Within r2SCAN, the C-O pair (C_N–O_i) in beta-Si3N4 (charge 0, Cs symmetry, atom: the defect's O, with 1 C, 4 Si and 6 N as neighbours) is found to have an on-site force constant (stiffest axis, with all other atoms held) of 33.8 eV/Å², an on-site force constant (middle axis, with all other atoms held) of 5.70 eV/Å² and an on-site force constant (softest axis, with all other atoms held) of 3.04 eV/Å². Within LAK on r2SCAN geometries, an O atom (bonded to 2 Ga and 1 Zn at 1.83 to 1.92 Å) in amorphous InGaZnO4 quenched at 270 K/ps (quenched sample no. 3, free of defects) (remark: such values missed their lab check; a learned potential made the glass) is found to have a quadrupole coupling C_Q of ¹⁷O of 5.23 MHz. Within LAK on r2SCAN geometries, the 36 In atoms in non-crystalline In–Ga–Zn oxide with [In]:[Ga]:[Zn] = 3:1:2 (quenched sample no. 6, free of defects) (remark: such values missed their lab check, which had only other elements; a learned potential made the glass) is found to have a mean size of the quadrupole coupling C_Q of ¹¹⁵In (over all) of 207 MHz, a mean size of the quadrupole coupling C_Q of ¹¹⁵In (over the 17 bonded to 5 O) of 220 MHz and a mean size of the quadrupole coupling C_Q of ¹¹⁵In (over the 18 bonded to 6 O) of 200 MHz. A freestanding 3.98-nm-thick (0001)-oriented thin film of MoP (P-6m2, #187) (25-layer slab, Mo-terminated on both sides) was studied in PBEsol on rescaled r2SCAN geometries (remark: not checked against measurements), where its excess energy over the bulk crystal (0 K, surplus atoms referred to Mo metal) equals 0.156 eV/atom and its excess energy per nominal surface area (0 K, surplus atoms referred to Mo metal) equals 3.49 J/m². Within rev-vdW-DF2//r2SCAN+rVV10, a rearranged, initially bare monoclinic HfO2(001) surface in which 5.7 O atoms per nm² have each been replaced by 2 F (surface unit cell of 1.05 nm²) is found to have a shift of the vacuum level from the unmodified surface (against the potential deep in the slab) of 0.65 eV. Al3V(213) (I4/mmm, #139) (outer planes as cut: Al/Al/V/Al at depths of 0.0/0.4/0.7/1.1 Å, axes: 3.8 × 3.8 × 8.3 Å) was studied in RPBE//rev-vdW-DF2 (remark: not checked against measurements), where its work function equals 4.05 eV. Within HSE06 at r2SCAN's lattice, Ga on Si's site next to N on Si's site in diamond cubic Si (Fd-3m) (charge 0, C3v symmetry) is found to have a mean distance from N to 3 Si neighbours (for the defect's N, 64-site cell, one k-point) of 1.873 Å. Within PBEsol on rescaled r2SCAN geometries, a freestanding NW (wire axis ∥ [110], D = 0.76 nm) of Cu (Fm-3m, #225) (10 atoms/cell, 300 K, I ∥ wire axis) (remark: not checked against measurements) is found to have a ballistic conductance of 8.00 G₀, a ballistic conductance per cross-sectional area of 1.38 ×10¹⁵ S/m², a ratio to the bulk's ballistic conductance per area of 1.17 and a ratio to the bulk's conductivity (at the same constant relaxation time) of 1.11. The reaction Mg-O + H2O → Mg-OH + H-O of one molecule with one Mg-O bond in vitreous MgSiO3 (attack at the Mg of one MgO5 unit, on a typical 1.99 Å bond whose leaving O is linked to 1 Si and 2 Mg at 121° and 145° to it) was studied in PBE0-D3(BJ) on r2SCAN+rVV10 geometries (remark: not checked against measurements; a learned potential made the glass; other bonds change too; the search is unsure in glasses with a metal), where its energy of the molecule beside the bond before it reacts (relative to the free gas and the empty glass) equals -0.33 eV. Within BEEF-vdW on rev-vdW-DF2 geometries, an ordered monolayer of the phosphonic acid C4H11O3P (R-PO(OH)2 → RPO3H* + ½ H2, R = butyl) on adsorbate-free Ru(0001) surface (3.17 × 10¹⁴ molecules/cm², 1 per cell) (remark: not checked against measurements) is found to have a reaction energy per molecule (from the uncoated surface and the gas, negative if favourable) of -1.69 eV and a work function of the uncoated surface of 5.23 eV. Within r2SCAN, the Hf-O pair (Hf_Si–O_i) in quartz (SiO2) (P3221, #154) (charge state -2, C1 symmetry) is found to have a bond length O-Si (at the defect) of 1.689 Å and a net spin moment of 0 μB. Within r2SCAN, polar orthorhombic (Pca21) Hf0.5Zr0.5O2 with Ga on 6.25% of the cation sites and compensating vacancies on 1.56% of the O sites (one Hf15Zr15Ga2O63 quasi-random supercell as a single-domain (001) film, equibiaxial strain of -3%, Voigt axes set with 1 on the long axis and 3 on the polarization vector counted from the fluorite structure) (remark: not checked against measurements) is found to have a piezoelectric constant e31 of -0.28 C/m², a piezoelectric constant e32 of -1.76 C/m², a piezoelectric constant e15 of 0.09 C/m² and a piezoelectric constant e24 of 1.01 C/m². An O atom (bonded to 3 In and 1 Zn; 2.96 Å from the defect) at interstitial H (charge -1; as H on metal; nearest metals Zn at 1.6 Å, In at 2.1 Å, In at 2.3 Å, Zn at 2.6 Å and Zn at 3.1 Å) in amorphous oxide of In and Zn in the atomic ratio 1:1 was studied in HSE06 on r2SCAN geometries (remark: such values missed their lab check; a learned potential made the glass; usually not the lowest form at this charge; includes a lasting rearrangement of the glass), where its quadrupole coupling C_Q of ¹⁷O equals 2.87 MHz. The N-vacancy pair (N_P–V_P) in InP (charge +3, Cs symmetry, local vibrational mode: the 3rd highest of 3) was studied in PBEsol at r2SCAN's lattice, where its harmonic wavenumber (64-site cell, one k-point) equals 389 cm-1. Within RPBE, As substituting for Si at the (211) twin boundary in C11b WSi2 (one solute atom per 0.85 nm²) (remark: not checked against measurements) is found to have a Rice-Wang change in the work of separation per solute atom (negative if embrittling) (solute left where the cleavage finds it) of -0.32 eV. Within r2SCAN-D4//ωB97X-D3(BJ), the gas-phase dissociation Mo(O)HCl → MoOCl + H (remark: not checked against measurements) is found to have a bond dissociation energy at 0 K of 2.88 eV.